formula; system; method; remark; result
non-crystalline In-Zn oxide of metal composition In:Zn = 1:2; "Zn atom (neighbours O at 1.99, 2.05, 2.06 and 2.07 Å; H at 1.82 Å; nearest metal Zn at 2.89 Å; 1.82 Å from the defect) at interstitial H (charge -1; as H on metal; nearest metals Zn at 1.8 Å, In at 2.0 Å, Zn at 2.8 Å, Zn at 3.0 Å and In at 3.0 Å)"; HSE06 on r2SCAN geometries; "such values missed their lab check; a learned potential made the glass; usually not the lowest form at this charge"; "C_Q (e²qQ/h) of ⁶⁷Zn 11.7 MHz; EFG asymmetry parameter η 0.69"
amorphous In-Zn oxide (In:Zn = 1:5); "Zn atom (bonded to 4 O; 3.85 Å from the defect) at an O vacancy with one H 2.2 Å away (charge -1; as H on metal; the missing O was bonded to 4 Zn; the metals nearest to the vacant site are Zn at 1.6 Å, Zn at 1.6 Å, Zn at 1.9 Å, Zn at 2.3 Å and Zn at 3.4 Å)"; HSE06 on r2SCAN geometries; "such values missed their lab check; a learned potential made the glass; it may ionize in a larger cell; metals trap two of the electrons, and in HSE06 such forms are almost never as stable as charge +1"; C_Q (e²qQ/h) of ⁶⁷Zn 26.0 MHz
non-crystalline Ga-Zn oxide of metal composition Ga:Zn = 1:2; Zn atom (bonded to 4 O at 1.92 to 2.03 Å), pristine, quenched model 4; r2SCAN with semicore states; "such values missed their lab check; a learned potential made the glass; the sign means little, as η is near 1"; C_Q (e²qQ/h) of ⁶⁷Zn 17.8 MHz